DFT results

At the r2SCAN+rVV10 level, an isolated Mo adatom on Cu(100) with 25% Pt in the top layer (remark: functionals disagree on its spin; the added element's arrangement is assumed) shows an energy change for site exchange with a surface atom of -0.577 eV.

At the RPBE level, an isolated Mo adatom on Co(0001) with 25% Sb in the top layer (remark: the adatom is metastable, as it's lower once it enters or rearranges the surface; the added element's arrangement is assumed) shows an energy change for site exchange with a surface atom of -1.862 eV.